{"formula": "RbGdO2", "sg": "R-3m", "case": "155Gd Mössbauer spectrum", "xc": "DFT (r2SCAN)", "Gd isomer shift relative to the SmPd3 source [mm/s]": 0.51, "electric quadrupole interaction parameter eQV_zz for gadolinium [mm/s]": 8.34, "principal EFG component Vzz at the Gd site [×10²¹ V/m²]": 18.9, "ηQ(Gd)": 0.00}
{"formula": "Be2Gd2GeSi", "sg": "P-6m2, #187", "case": "155Gd Mössbauer spectroscopy", "xc": "DFT (r2SCAN)", "Gd isomer shift relative to the SmPd3 source [mm/s]": 0.52, "electric quadrupole interaction parameter eQV_zz for gadolinium [mm/s]": 0.33, "principal EFG component Vzz at the Gd site [×10²¹ V/m²]": 0.75, "ηQ(Gd)": 0.00}
{"formula": "FrGdZnPo3", "sg": "Cmcm", "case": "155Gd Mössbauer spectrum", "xc": "r²SCAN+rVV10", "Gd isomer shift relative to the SmPd3 source [mm/s]": 0.54, "electric quadrupole interaction parameter eQV_zz for gadolinium [mm/s]": 2.04, "principal EFG component Vzz at the Gd site [×10²¹ V/m²]": 4.64, "ηQ(Gd)": 0.36}
{"formula": "UGdRa2O6", "sg": "Fm-3m, #225", "case": "155Gd Mössbauer spectroscopy", "xc": "DFT (r2SCAN)", "Gd isomer shift relative to the SmPd3 source [mm/s]": 0.44, "electric quadrupole interaction parameter eQV_zz for gadolinium [mm/s]": 0.00}
{"formula": "KGd(CO3)2", "sg": "C2/c", "case": "155Gd Mössbauer spectrum", "xc": "DFT (r2SCAN)", "Gd isomer shift relative to the SmPd3 source [mm/s]": 0.61, "electric quadrupole interaction parameter eQV_zz for gadolinium [mm/s]": 3.10, "principal EFG component Vzz at the Gd site [×10²¹ V/m²]": 7.05, "ηQ(Gd)": 1}
{"formula": "Ga6Gd", "sg": "P4/nbm, #125", "case": "155Gd Mössbauer spectroscopy", "xc": "DFT (r2SCAN)", "Gd isomer shift relative to the SmPd3 source [mm/s]": 0.65, "electric quadrupole interaction parameter eQV_zz for gadolinium [mm/s]": -1.55, "principal EFG component Vzz at the Gd site [×10²¹ V/m²]": -3.52, "ηQ(Gd)": 0.00}
{"formula": "Gd2O2Te", "sg": "I4/mmm, #139", "case": "155Gd Mössbauer spectroscopy", "xc": "DFT (r2SCAN)", "Gd isomer shift relative to the SmPd3 source [mm/s]": 0.52, "electric quadrupole interaction parameter eQV_zz for gadolinium [mm/s]": 6.41, "principal EFG component Vzz at the Gd site [×10²¹ V/m²]": 14.6, "ηQ(Gd)": 0.00}
{"formula": "GdLiRb2Br6", "sg": "Fm-3m, #225", "case": "155Gd Mössbauer spectroscopy", "xc": "r²SCAN+rVV10", "Gd isomer shift relative to the SmPd3 source [mm/s]": 0.51, "electric quadrupole interaction parameter eQV_zz for gadolinium [mm/s]": 0.00}
{"formula": "GdRbFr2F6", "sg": "Fm-3m, #225", "case": "155Gd Mössbauer spectroscopy", "xc": "DFT (r2SCAN)", "Gd isomer shift relative to the SmPd3 source [mm/s]": 0.53, "electric quadrupole interaction parameter eQV_zz for gadolinium [mm/s]": 0.00}
{"formula": "FeGdSi", "sg": "P4/nmm, #129", "case": "155Gd Mössbauer spectroscopy", "xc": "DFT (r2SCAN)", "Gd isomer shift relative to the SmPd3 source [mm/s]": 0.39, "electric quadrupole interaction parameter eQV_zz for gadolinium [mm/s]": -1.40, "principal EFG component Vzz at the Gd site [×10²¹ V/m²]": -3.18, "ηQ(Gd)": 0.00}